pristine NiSi(010) in the Pnma setting with b as the smallest lattice parameter, surface Ni atom (bonded to H and 4 Si, and to Si of the adsorbate; 0.3 Å above the adsorbate-free surface's top heavy atom) beside intact adsorbed SiH(NMe2)3, adsorption density 0.89 nm⁻² by RPBE ΔSCF on r²SCAN+rVV10 geometries (remark: its lab check passed, but had no case like this; the thin slab distorts; the surface is metastable, as it has a lower form; at best metastable, as a reacted form is lower) → Ni 2p3/2 relative binding energy (substrate line set to zero) 0.06 eV